crystal; space group; case; theory; lowest optical phonon at the zone centre (negative if imaginary) [cm⁻¹]
antifluorite dimagnesium germanide; -; -; MS2; 217.6
InGaPAs; P3m1; +1.2% biaxial strain in the (0001) plane; LDA; 52.51
CeOS; #216; -; PBE; 116.0
boron monoarsenide; #194; +3% uniaxial strain along [11-20]; rev-vdW-DF2; 30.38